Crystal & Theory & Remark & log10(k$_d$/s⁻¹) for desorption at 200 °C & log10(k$_d$/s⁻¹) for desorption at 300 °C & log10(k$_d$/s⁻¹) for desorption at 400 °C \\
\hline
AlCl* on Mo(111) & detailed balance with unit sticking on r2SCAN+rVV10//rev-vdW-DF2 & the same calculation in rev-vdW-DF2 missed its lab check on binding energies; some starts fell apart, so it may be short-lived & -27.2 & -19.7 & -14.4 \\